Calculated properties

formula, system, theory, remark, result
single-silanol α-cristobalite SiO2(101) (4.9 nm⁻²) dosed with 2.5 nm⁻² HCl, "one impact of a neutral 25 eV Ar atom, incident along the normal, on a line that passes 1.64 Å from O 0.3 Å below the top and 1.97 Å from H at the top, slab at 0 K", r2SCAN molecular dynamics, "the total energy wasn't well conserved; one trajectory, not a mean", "kinetic energy of the atoms that stay (at the run's end, after 584 fs) 3.27 eV; gain in potential energy (at the run's end, after 584 fs) 3.56 eV; energy carried off by the damping that stands for the surrounding solid (at the run's end, after 584 fs) 18.59 eV"
"*HCOOH → *COOH + *H on C6H6*-precovered Mo(110), 1.7 C6H6* nm⁻²", simulation cell of 1.75 nm² in the surface plane, RPBE//rev-vdW-DF2, "the barrier may be too high, as the path starts above the reactants' lowest state; the clean surface's cell may differ in width", "energy of the transition state less that on the clean surface, both relative to the gas 0.02 eV"
alpha-GaN, "Ta_{i} defect, spin magnetic moments of 1 and 0 μB in charge states +2 and +1, respectively, metastable in charge state +1", r²SCAN, the same atoms are lower as another defect; one charge would lose its carrier to a band; this method missed its lab check, transition level above valence band (+2/+1) 2.57 eV; transition level below conduction band (+2/+1) -0.21 eV
substoichiometric polar Pca2_1 ZrO2 with uncompensated oxygen vacancies occupying 3.12% of the O sublattice, "(111) film, in-plane strain 0% (biaxial), Zr32O62 cell, uniform P → −P with polar and spacer layers swapped", GGA-PBEsol, not checked against measurements, "switching barrier 45.0 meV per formula unit; energy of the reversed state relative to the start, with the dopants left in place 13.0 meV per formula unit; spontaneous polarization (half the charge switched along c) 56.1 μC/cm²"
Al_Ti in the TiN(001)/a-ZrO2/TiN(001) stack with 5.2 excess O per nm², "at interface 1 in the electrode's terminating plane, bound to 5 N + 1 O, defect density 8.6×10¹³ per cm²", GGA-PBEsol, one site in one model, Bader charge of the Al atom 2.47 e
Cl-covered Ge(001)-2×1, "reaction P(SiH3)3(g) + Cl* → P(SiH3)2* + SiH3Cl(g) (exchange with a surface group; the two bonds swap partners) at a surface Ge atom, 2.56 nm² slab cell", r2SCAN+rVV10, -, zero-point correction to the transition-state energy (relative to the separated reactants) 0.08 eV; zero-point correction to the reaction energy (from the separated reactants to the separated products) 0.04 eV
gas-phase dissociation SnH3(NEt2) → SnH3 + NEt2, -, CCSD(T)//ωB97X-D3(BJ), not checked against measurements, bond dissociation energy at 0 K 2.62 eV
As vacancy near the Al2O3/Ga-terminated GaAs(001) interface, "1.7 Å into the GaAs from interface 1, the upper cation-terminated (001) face of GaAs against Al2O3, site bonded to 4 Ga", HSE, one site in one model; the defect moves or rebonds away from this site, "net spin moment (charge state +3) 0.00 μB; shortest distance across the vacancy, Ga-Ga (charge state +3) 2.41 Å"
rutile-phase GeO2 (space group P42/mnm) with 2.08% of the Ge atoms replaced by Ti (7.5×10²⁰ cm⁻³), "non-SOC calculation, ordered array of neutral impurities, host at its undoped r2SCAN lattice constants", TASK on r2SCAN geometries, the same calculation in HSE06 missed its lab check; other states lie between the host-like edges, calculated change in the band gap on doping (between the host-like band edges) 0.094 eV
Si_C near the nitrided SiO2/4H-SiC(11-20) interface, "4-fold Si-coordinated site in 4H-SiC, 2.1 Å away from interface 2", HSE, one site in one model; shallow levels aren't counted, stable charge with the Fermi level at the VBM of 4H-SiC 2 e; stable charge with the Fermi level at the CBM of 4H-SiC 0.00 e
gas-phase reaction Hf(CH3O)3Cp + SiH(OSiH3)3 → HfH(CH3O)2Cp + Si(OCH3)(OSiH3)3, second reactant: a molecular model of a hydride; surface modeled: silica, ωB97X-D3(BJ), -, "transition-state entropy at 298 K and 1 bar (relative to the separated reactants, singlet path, step 1 of 2) -198.6 J/(mol K); zero-point contribution to the transition-state enthalpy (relative to the separated reactants, singlet path, step 1 of 2) 3.6 kJ/mol"
"(-111)-oriented monoclinic HfO2 with a hydroxylated surface holding 2.3 terminal OH, 2.3 bridged OH and 2.3 H2O per square nanometre", "Hf atom (bonded to 4 N, and to O of the surface) of intact adsorbed Hf(NMe2)4, coverage 0.76 × 10¹⁴ cm⁻²", PBEsol ΔSCF on r2SCAN+rVV10 geometries, "its lab check passed, but had no case like this; at best metastable, as a reacted form is lower; a bond of the surface opens; less sure for a transition metal in a compound", core-level Hf 4f7/2 binding-energy shift (relative to the substrate's own line) -0.62 eV